Ca3Pd6Sn5 in Pmmn
functional: r2SCAN
ρλ along the worst axis: 31.9 ×10⁻¹⁶ Ω m²

Sc3Ru2Pd in P4/mmm
functional: r2SCAN
ρλ along the worst axis: 14.4 ×10⁻¹⁶ Ω m²

orthorhombic Mg6NiPt5 in Cmmm
functional: r2SCAN
ρλ along the worst axis: 15.0 ×10⁻¹⁶ Ω m²

Mg4Au2In5 in P2/m
functional: r2SCAN
ρλ along the worst axis: 15.1 ×10⁻¹⁶ Ω m²

TiMn2B4 in Immm
functional: r2SCAN
ρλ along the worst axis: 19.5 ×10⁻¹⁶ Ω m²
degree of transport spin polarisation: 13 %

La2Rh4SbAs3 in P-4m2
functional: r2SCAN
ρλ along the worst axis: 29.5 ×10⁻¹⁶ Ω m²
degree of transport spin polarisation: 13 %

orthorhombic Rh5TaTi6 in Immm
functional: r2SCAN
ρλ along the worst axis: 21.7 ×10⁻¹⁶ Ω m²

tetragonal Al5Br4La10 in I4/mcm
functional: r2SCAN+rVV10
ρλ along the worst axis: 109 ×10⁻¹⁶ Ω m²
degree of transport spin polarisation: 5 %

orthorhombic Al6Sc5Zr in Immm
functional: r2SCAN
ρλ along the worst axis: 33.6 ×10⁻¹⁶ Ω m²

tetragonal Co2La4Ni in I-42d
functional: r2SCAN
ρλ along the worst axis: 71.1 ×10⁻¹⁶ Ω m²

rhombohedral CaNi3 in R-3m
functional: r2SCAN
ρλ along the worst axis: 19.5 ×10⁻¹⁶ Ω m²
degree of transport spin polarisation: 14 %

monoclinic La4RuZn in C2/c
functional: r2SCAN
ρλ along the worst axis: 36.6 ×10⁻¹⁶ Ω m²

monoclinic Ag4La3Si2 in C2/m
functional: r2SCAN
ρλ along the worst axis: 54.8 ×10⁻¹⁶ Ω m²

hexagonal MgSrZn in P-62m
functional: r2SCAN
ρλ along the worst axis: 20.0 ×10⁻¹⁶ Ω m²
degree of transport spin polarisation: 2 %

monoclinic As12Eu11Zn6 in C2/m
functional: r2SCAN+rVV10
ρλ along the worst axis: 277 ×10⁻¹⁶ Ω m²
degree of transport spin polarisation: 19 %

orthorhombic LaRh3Sb in Imma
functional: r2SCAN
ρλ along the worst axis: 21.7 ×10⁻¹⁶ Ω m²